DFT results

We ran r2SCAN+rVV10 on a bilayer of WSiGeN4 (N-Ge-N-W-N-Si-N from the bottom) on WSi2N4 with its upper layer shifted 7/12 of the cell's long diagonal from AbBcBbA AcCbCcA stacking (sites lettered from the bottom, anions in capitals, strained to a common lattice, AbBcBbA BaAcAaB is at 1/3) (remark: not checked against measurements) and found that its ΔE relative to AbBcBbA BaAcAaB stacking is 40.89 meV per unit cell, its vdW gap d_vdW (atomic plane to atomic plane) is 3.041 Å and its change in electrostatic potential from the bottom vacuum to the top vacuum is 538.7 mV.

When an antiparallel bilayer of WGe2N4 with its upper layer shifted 5/6 of the cell's long diagonal from AbBcBbA AcCbCcA stacking (sites lettered from the bottom, anions in capitals, AbBcBbA BaAcAaB is at 1/3) is calculated with r2SCAN+rVV10 (remark: not checked against measurements), the ΔE relative to AbBcBbA BaAcAaB stacking is 78.25 meV per unit cell and the vdW gap d_vdW (atomic plane to atomic plane) is 3.189 Å.

We ran rev-vdW-DF2 on a bilayer of MoSiGeN4 (N-Si-N-Mo-N-Ge-N from the bottom) on WSi2N4 in AbBcBbA CbBaBbC stacking (sites lettered from the bottom, anions in capitals, strained to a common lattice) (remark: not checked against measurements) and found that its ΔE relative to AbBcBbA BaAcAaB stacking is 43.04 meV per unit cell, its vdW gap d_vdW (atomic plane to atomic plane) is 3.128 Å, its change in electrostatic potential from the bottom vacuum to the top vacuum is -570.2 mV, its interlayer shear mode of rigid layers is 7.8 cm⁻¹ and its layer-breathing mode (LBM) frequency for rigid layers is 26.5 cm⁻¹.